Simulation summary

clean AlN(10-10), surface Al atom (bonded to 3 N, and to Ru of the adsorbate; 0.3 Å above the adsorbate-free surface's top heavy atom) beside intact adsorbed Ru(EtCp)2, areal coverage of 0.59 per square nanometer by HSE06 ΔSCF on r2SCAN+rVV10 geometries (remark: its lab check passed, but had no case like this; partly dissociated, with a bond stretched by over 18%; its calibration, in a metal, may not carry over) => core-level Al 2p3/2 binding energy (from the vacuum level of the adsorbate-free surface, calibrated to one measured line) 77.63 eV
uncovered (111) face of aluminum, surface Al atom (bonded to 7 Al, and to Cl of the adsorbate; 0.3 Å above the adsorbate-free surface's top heavy atom; one of 2 alike) beside intact adsorbed Si2Cl6, areal coverage of 0.91 per square nanometer by PBEsol ΔSCF on r2SCAN+rVV10 geometries (remark: its lab check passed, but had no case like this; partly dissociated, with a bond stretched by over 18%; at best metastable, as a reacted form is lower) => core-level Al 2p3/2 binding energy (from the Fermi level, calibrated to one measured line) 73.09 eV, core-level Al 2p3/2 binding-energy shift (relative to the substrate's own line) 0.45 eV